r²SCAN gives a Zn atom (bonded to 4 O; 3.40 Å from the defect) at an O vacancy (charge 0; the missing O was bonded to 3 In; nearest metals In at 1.7 Å, In at 1.9 Å, In at 2.0 Å, Zn at 3.1 Å and Zn at 3.4 Å) in low-density amorphous InGaZnO₄ (4.75 g/cm³) (remark: such values missed their lab check; a learned potential made the glass) a quadrupole coupling C_Q of ⁶⁷Zn of -40.4 MHz and a field-gradient asymmetry η of 0.64.